Calculations on a Cl atom (bonded to Si, and to Ir of the surface) of intact adsorbed SiH3Cl on Ir(111)-(2×2) with 0.25 ML of O in fcc sites (coverage 0.98 per nm²) with PBEsol ΔSCF on r2SCAN+rVV10 geometries (remark: its lab check passed, but had no case like this; at best metastable, as a reacted form is lower) yield a Cl 2p3/2 BE (vs. EF, one-point calibration to experiment) of 199.61 eV.
Calculations on an S vacancy with added H near the interface of amorphous Al2O3 on monolayer MoS2 (1.5 Å into the monolayer MoS2 from interface 1) with HSE06+D3(BJ) (remark: one site in one model; the passivant doesn't stay bonded at the defect; its depth differs with its charge; not checked against measurements) yield a binding energy (positive if bound) relative to interstitial H 1.0 Å into the amorphous Al2O3 (Fermi level at the VBM of monolayer MoS2) of -0.92 eV.
Calculations on neutral W–O bond hydrolysis in WO2(OH)–OWO2OH (WO3 cluster model) in water (1 further explicit water, in pure water, hydrolysis) with B3LYP-D4/C-PCM (remark: this method missed its lab check; the metal has fewer neighbors than in many solids, so may react far more easily than its film; the metal may hold too few waters; ωB97M-V's barriers on metals are below measured ones; forms with a further bridge, which can be much lower, were left out) yield a G(top) − G(bottom) at 25 °C for the two points that set the ωB97M-V barrier of 36.7 kJ/mol.
With r2SCAN+rVV10, we obtain for a bilayer of WSSe (Se-W-S from the bottom) on WSSe (S-W-Se from the bottom) with its upper layer shifted 1/6 of the cell's long diagonal from AbA AbA stacking (under a vertical pressure of 8 GPa, sites lettered from the bottom, anions in capitals, AbA BcB is at 1/3) (remark: not checked against measurements) a relative enthalpy ΔH with respect to AbA BcB stacking of 173.73 meV per unit cell, an interlayer spacing d (between the facing atomic planes) of 3.079 angstrom and a ΔV (top vacuum − bottom vacuum) of -22.3 mV.